Calculations on N-doped tetragonal (P42/nmc) HfO₂ with N on 3.12% of anion sites and charge-compensating O vacancies on 1.56% of O sites (clamped to the polar phase's (111) plane at 0% biaxial strain, in its own lowest orientation, Hf32O61N2 cell) with r2SCAN+rVV10 (remark: this method missed its lab check; the tetragonal cell is distorted, and is tetragonal only on average) yield a tr(ε^S)/3 (static, relative) of 38.6, a zero-frequency out-of-plane permittivity, strain-clamped, with the fourfold axis roughly 55° from the film normal of 33.4, a minimum principal static dielectric constant (clamped, constant strain) of 19.3, an intermediate principal low-frequency dielectric constant at constant strain, ionic plus electronic of 40.2 and a highest principal static relative permittivity at constant strain of 56.2.